Simulation summary

r2SCAN+U+rVV10 gives tetragonal CuO (space group I4/mmm) an E<sub>f</sub> of -0.73 eV/atom. Measurements on CuO (tenorite, C2/c) find a formation enthalpy of -157.3 kJ/mol, or -0.8152 eV/atom (298 K).
r²SCAN gives Mg4PoSe3 (space group R-3m) a G of 40 GPa and a Young's modulus of 98 GPa.
r²SCAN predicts that ZrTi<sub>2</sub>C<sub>3</sub> (space group P-3m1) has a V/N of 11.1 Å3/atom.
r²SCAN gives BaZnSe<sub>2</sub> (space group I-42d) a density of 5.31 g/cm³ and a crystal binding energy relative to isolated atoms of 3.66 eV/atom.
r²SCAN gives CsPd2Rh2O8 (space group Cmcm) a V/N of 17.6 Å3/atom.
r²SCAN gives LiAgScInO<sub>4</sub> (space group P2<sub>1</sub>/m) a high-frequency dielectric constant ε<sub>∞</sub> (r2SCAN) of 4.58.
r²SCAN predicts that NaY2Al7C7 (space group P63/mmc) has a density of 3.61 g/cm³, an energy above the convex hull of competing phases of 32 meV/atom and a crystal binding energy relative to isolated atoms of 5.51 eV/atom.
r2SCAN+U gives schafarzikite (FeSb<sub>2</sub>O<sub>4</sub>) a density of 5.40 g/cm³ and an energy above the convex hull of competing phases of -15 meV/atom. When it is measured, the density is 5.53 g/cm³ (schafarzikite, single crystal).
r2SCAN+rVV10 gives InS (space group C2/c) (spin-paired calculation) a density of 4.62 g/cm³ and a crystal binding energy relative to isolated atoms of 3.41 eV/atom. Experiment gives InS (Pnnm) a density of 5.18 g/cm³.
RPBE predicts that the (01-18) surface of Ca16Bi12Sc15NbS20 (space group R3m) has a RPBE adsorption energy of H of 0.03 eV.
r2SCAN+rVV10 gives the (100) surface plane of (CO<sub>2</sub>)<sub>2</sub>(SO<sub>3</sub>) (space group C2) a surface energy of 0.12 J/m^2.
r2SCAN+rVV10 gives Y<sub>2</sub>O<sub>2</sub>Te (space group P-3m1) a net spin moment of 0.00 μ_B/atom.
r²SCAN predicts that LaSF (space group P63/mmc) has a density of 4.47 g/cm³, an energy above the convex hull of competing phases of 107 meV/atom and a crystal binding energy relative to isolated atoms of 5.94 eV/atom. Experiment gives LaSF (tetragonal PbFCl type, P4/nmm) a density of 5.54 g/cm³ (298 K, directly measured, not X-ray).
r²SCAN predicts that Rb<sub>16</sub>W<sub>7</sub>O<sub>29</sub> (space group P1) has an E<sub>f</sub> of -2.27 eV/atom.
r2SCAN+rVV10 gives CsSn<sub>7</sub>Se<sub>8</sub>S<sub>6</sub> (space group P-3) a V/N of 35.2 Å3/atom.
r²SCAN predicts that sulvanite-type Cu3VTe4 (space group P-43m) has a net spin moment of 0.00 μ_B/atom.
PBEsol gives Zn3Re4Si5O6N10 (space group Pm) an E<sub>f</sub> of -1.11 eV/atom.
r2SCAN+rVV10 predicts that NbTcO6 (space group P-421m) has a net spin moment of 0.00 μ_B/atom.
HSE06 predicts that Ag<sub>2</sub>HgSnSe<sub>2</sub>S<sub>2</sub> (space group C2) has a calculated minimum vertical gap between the valence and conduction bands of 0.75 eV.
DD-r2SCANH with spin-orbit coupling predicts that Ba<sub>3</sub>IF<sub>5</sub> (space group P4/nmm) has a calculated E<sub>gap</sub> of 6.50 eV.
r²SCAN predicts that dilute-limit Cu incorporation in Zr<sub>3</sub>Ta<sub>6</sub>C<sub>7</sub> (space group P-31m) has a Cu solution energy E<sub>sol</sub> of 2.70 eV, a solution enthalpy ΔH<sub>sol</sub> of Cu at the solid solubility limit of 2.70 eV, a change in supercell volume due to one Cu atom of -1.2 Å³ and an excess of the dissolution enthalpy at saturation over its element-referenced value of 0.00 eV.
r²SCAN predicts that Zn<sub>5</sub>BeGa<sub>2</sub>Al<sub>10</sub>O<sub>24</sub> (space group C2) has a calculated E<sub>gap</sub> of 4.70 eV.
r2SCAN+rVV10 predicts that KZr<sub>2</sub>Se<sub>3</sub>S (space group Cmcm) has a largest atom-resolved magnetic moment of 0.12 μB, a magnetization of 0.03 T and an abs(P(E<sub>F</sub>)) of 57 %.
HSE06 gives Nb<sub>3</sub>V<sub>8</sub>S<sub>21</sub> (space group P-3) a calculated E<sub>gap</sub> of 0.38 eV.
r²SCAN gives FeAlCrO4 (space group Imma) a calculated minimum vertical gap between the valence and conduction bands of 0.77 eV.
r²SCAN predicts that the (110) surface of NiCu5Ge2 (space group P4/mmm) (no spin) has a surface energy of 1.32 J/m^2.
r2SCAN+rVV10 predicts that ordered La<sub>2</sub>Te<sub>1.5</sub>S<sub>1.5</sub> (space group Pmc2<sub>1</sub>) has a density of 5.86 g/cm³, an energy above the convex hull of competing phases of 49 meV/atom and a crystal binding energy relative to isolated atoms of 5.55 eV/atom.
r²SCAN gives Pt8CuAg13Au2 (space group Cm) a V/N of 16.3 Å3/atom.
r²SCAN predicts that NiPtP<sub>4</sub> (space group Pna2<sub>1</sub>) has a V/N of 14.6 Å3/atom.
G0W0 from r2SCAN predicts that RbLi2Bi3Se6 (space group C2/m) has a bandgap calculated with G0W0 of 1.95 eV.
r²SCAN gives Y<sub>3</sub>InO<sub>6</sub> (space group R-3) a density of 5.47 g/cm³, an energy above the convex hull of competing phases of 9 meV/atom and a crystal binding energy relative to isolated atoms of 6.52 eV/atom.
r2SCAN+rVV10 predicts that CaCo<sub>2</sub>O<sub>4</sub>(111) surface (space group P2/m) (spin-paired calculation) has a surface energy of 1.29 J/m^2.